We ran r2SCAN meta-GGA on KMnAlH6 (space group P-6m2) and found that its effective mass of electrons is 2.40 mₑ.
When Cs$_{2}$LiCl$_{3}$ (space group Cmcm) is calculated with r²SCAN+rVV10, the effective mass of electrons is 0.49 mₑ.